Simulation summary

At the r²SCAN+U and HSE06 level, CuCoP2O7 in P1 shows a centre of the most intense infrared absorption band of 1072 cm⁻¹, a band strength A of the most intense IR absorption of 1585 km/mol, a total IR intensity of 9098 km/mol and a highest longitudinal-optic (LO) polar mode frequency of 1237 cm⁻¹. At the HSE06+SOC level, holes in SrP2O6 (strontium metaphosphate) in #14 (remark: The holes are so heavy that they may hop rather than move in bands, which the calculation assumes) shows a peak thermoelectric power factor per relaxation time at 300 K of 4.2 ×10¹⁰ W/(m K² s), a peak thermoelectric power factor per relaxation time at 600 K of 4.0 ×10¹⁰ W/(m K² s) and a peak thermoelectric power factor per relaxation time at 900 K of 3.5 ×10¹⁰ W/(m K² s). At the r2SCAN meta-GGA level, monoclinic wolframite-type copper tungstate (at 300 K) shows a median free path ℓ of the phonons that carry heat of 31 nm, a median phonon group velocity (heat-carrying modes) of 2.7 km/s and a median lifetime of heat-carrying phonons of 10 ps. At the HSE06+SOC level, holes in Al17O21N3 in P1 (remark: The holes are so heavy that they may hop rather than move in bands, which the calculation assumes) shows a thermoelectric power at 900 K and a carrier density of 1e+18 cm⁻³ of 810 μV/K, a thermoelectric power at 900 K and a carrier density of 1e+19 cm⁻³ of 612 μV/K, a thermoelectric power at 900 K and a carrier density of 1e+20 cm⁻³ of 414 μV/K and a thermoelectric power at 900 K and a carrier density of 1e+21 cm⁻³ of 216 μV/K.